Calculated properties

compound & case & method & remark & quadrupole coupling C_Q of ¹¹⁵In [MHz] & field-gradient asymmetry η \\
\hline
amorphous InGaZnO4 & In atom (neighbours O at 2.09, 2.10, 2.12, 2.17 and 2.50 Å; nearest metal In at 3.18 Å; 2.4 Å from the defect) at an O vacancy (charge +2; the missing O was bonded to 3 In and 1 Zn; nearest metals In at 2.1 Å, Zn at 2.2 Å, In at 2.4 Å, In at 2.9 Å and Ga at 3.0 Å) & DFT (r2SCAN) & such values missed their lab check, which had only other elements; a learned potential made the glass & 391 & 0.66 \\